DFT results

MACE-MPA-0 (machine-learned potential) run on trigonal InGaAlN3 in P3m1, trigonal finished: E_f = -0.6 eV atom⁻¹
DFT-PBEsol run on TiHf in Pmm2, on the lattice of TiNb finished: average nearest-neighbor distance ⟨d_NN⟩ = 2.690 angstrom, avg. 1NN shell distance (Hf site) = 2.959 angstrom
DFT (r2SCAN) run on tetragonal ScMn2AlAs in I4mm, tetragonal, spins ferromagnetic finished: computed E_gap = 0.0 eV
hybrid DFT (HSE06) run on tetragonal K2Cd2Cl3I3 in P-4m2, tetragonal finished: computed minimum direct band gap = 2.063 eV
PBE+D3(BJ) run on tetragonal K2CaH2Br2 in P4/mmm, tetragonal finished: unit cell dimension a = 4.506 angstrom, lattice constant c = 9.670 angstrom, ρ = 2.368 g/cc, average nearest-neighbor distance ⟨d_NN⟩ = 2.688 angstrom
revPBE run on cubic Ru2NiAl in Fm-3m, cubic, at 8 GPa finished: density of states within about 0.2 eV of the Fermi energy = 1.088 states/eV per atom, average electron speed at the Fermi level = 2.822 10⁵ m/s
rVV10 run on tetragonal Pb2ZnBr6 in I4/mmm, tetragonal finished: cell volume per atom = 29 Å^3/atom
PET-OMat-S (machine-learned potential) run on hexagonal CrWB4 in P-6m2, hexagonal finished: E_f = -0.4 eV atom⁻¹